Computed values

Formula  Space group  Method  Refractive index n_a at 589 nm  Refractive index n along [010] at λ = 589 nm  Refractive index at 589 nm for light polarized along c
CsZnNpS3  Cmcm  r2SCAN+rVV10 shifted to the HSE06 gap  2.66  2.22  2.48